First-principles data

At the rev-vdW-DF2 level, the reaction Co(Me-amd)2* → Co(CH3NC(CH3)NCH2)(Me-amd)* + H* on Co/Si-terminated CoSi(100) precovered with 6.4 Cl per nm² (1.56 nm² cell, Me-amd: N,N'-dimethylacetamidinate) (remark: this method missed its lab check on clean surfaces' barriers; the clean surface was searched harder than the layer; it binds differently on the clean surface) shows a transition-state destabilisation relative to the clean surface, both energies referenced to the gas (positive = less stable) of 2.78 eV.